Simulation summary

Crystal & Symmetry & System & Theory & Remark & Result \\
\hline
monoclinic GaAl$_{2}$N$_{3}$ & C2/m & - & r2SCAN & - & V/N 8.6 Å³ per atom \\
hexagonal LaPdAs & P6$_{3}$/mmc & - & r2SCAN & doubtful: the average over energy may be far from the value at the Fermi level itself, and can even change the other way & electronic DOS in a window of about ±0.4 eV centered on the Fermi energy 0.378 states/eV per atom \\
hexagonal TiNbAlN(11$\bar{2}$0) surface & P$\bar{6}$m2 & d$_{slab}$ = 6.0 Å & r2SCAN & - & calculated band gap 0.00 eV \\
orthorhombic Al$_{4}$PAsSb$_{2}$ & Amm2 & neutral point defect V$_\text{As}$, 48-atom cell, chemical potentials of the pure elements & r2SCAN & doubtful & E$_{form}$ 4.12 eV \\
tetragonal MgCdSe$_{2}$ & P$\bar{4}$m2 & - & r2SCAN & - & calculated band gap 2.05 eV \\
tetragonal CaRh$_{2}$GeP & I4mm & - & SevenNet-0 (machine-learned potential) & - & arithmetic mean of the Voigt and Reuss shear moduli 25.29 GPa; Hill Young's modulus E$_{H}$ 70.29 GPa; c$_{11}$ 162.5 GPa; c$_{12}$ 95.68 GPa; c$_{13}$ 83.67 GPa; c$_{33}$ 121.8 GPa \\
Cs2MnCl6 & Fm-3m & (110) surface, 3.6 Å film & PBEsol+SOC & - & electron affinity χ 4.90 eV \\
cubic CsLi$_{3}$Nb$_{4}$S$_{12}$ & Im$\bar{3}$ & - & r2SCAN & doubtful: the gap is so narrow that the bands may be crossed or inverted & calculated band gap 0.12 eV \\
CuCoS$_{2}$ & - & slab cut parallel to the (11$\bar{2}$0) plane, ca. 12 Å thick, in the ordered crystal's own setting & HSEsol & - & calculated smallest valence-to-conduction band gap at the same k-point 1.422 eV \\
hexagonal W$_{2}$SeTe$_{3}$ & P$\bar{6}$m2 & neutral point defect Se$_\text{W}$ (site 3 of 3), simulation box of 48 atoms & rev-vdW-DF2 & - & calculated energy separation between the highest filled and lowest empty states 0.000 eV \\
hexagonal LaCmCl$_{6}$ & P$\bar{6}$ & - & BLYP+U & doubtful & harmonic average of the effective mass of holes over crystal directions 1.763 m_e \\
cubic TaRhCo$_{4}$ & F$\bar{4}$3m & point defect Sc$_\text{Ta}$, 1 out of 4 & HSE06 & doubtful: the cells may be in different spin or electronic states, so their differences needn't come from the stated change & electronic DOS in a window of about ±0.4 eV centered on the Fermi energy 0.320 states/eV per atom; spin polarization near E$_{F}$ -24.09 %; total magnetic moment per cell 33.84 Bohr magnetons; max. atomic spin moment m$_{s}$ 2.195 Bohr magnetons \\